Simulation summary

Calculations on MgCuAs (space group P4/nmm) (type: half-Heusler) with derived from the RPA on a second structure type (on r2SCAN's orbitals) yield an absolute RPA energy difference from the half-Heusler form of 44 meV per atom.